Crystal  Symmetry  Theory  E_form [eV/atom]
BaPu(PO4)2  C2/m  r²SCAN  -2.99
CuGaI2Br2  C2  r2SCAN+rVV10  -0.60
YPtSn  Pnma  r²SCAN  -1.17
C4N4Te  P212121  r2SCAN+rVV10  0.52
CaPd4In2Al  R-3m  r²SCAN  -0.71
Ra2YOsO6  Fm-3m  r²SCAN  -2.71
Ti5Sn  Cmmm  r²SCAN  -0.21
SrAg2Ga2  I4/mmm  r²SCAN  -0.34
RbLiTlSe2  C2/m  r2SCAN+rVV10  -0.95
HfRuC  P-62m  r²SCAN  -0.34
Ba3Ir  P63/mcm  r2SCAN+rVV10  -0.15
SrCuBi  P63/mmc  r2SCAN+rVV10  -0.64
Y2Sc2C  P-3m1  r²SCAN  -0.27
Ca2Ir3O9  Im-3  r²SCAN  -1.55
Fr3UCl6  P21/c  r2SCAN+U  -2.25
Ag5Cl5F2  C2/m  r²SCAN  -0.78